DFT results

Formula	Space group	Case	Method	Atomic volume [Å³/atom]
trigonal W₃MoS₄Se₄	P3m1	+2.4% uniaxial strain along [1-100]	PBE+D3(BJ)	19
trigonal Hg₄S₂SeTe	P3m1	-	PBE	30